DFT results

compound, space group, functional, result
VW2Al, Ama2, DFT-r2SCAN, average Bader volume per V atom 10.8 Å^3; average Bader volume per W atom 20.3 Å^3; average Bader volume per Al atom 7.6 Å^3
Pr(NO3)(OH)2, No. 4, r2SCAN+rVV10, average Bader volume per Pr atom 16.6 Å^3; average Bader volume per N atom 5.2 Å^3; average Bader volume per H atom 2.0 Å^3; average Bader volume per O atom 13.6 Å^3